Computed values

When Hf$_{2}$TiSe$_{6}$ (R$\bar{3}$) (+2.4% uniaxial strain along [11-20]) is calculated with PBE+D3(BJ) (remark: doubtful), the N(E) within ~0.2 eV of E$_{F}$ is 0.125 states/eV per atom.

When cubic LaCoO3 (Pm-3m) (at 2.5 GPa) is calculated with WC, the N(E) within ~0.2 eV of E$_{F}$ is 0.835 states/eV per atom and the spin polarization near the Fermi level is -80.01 %.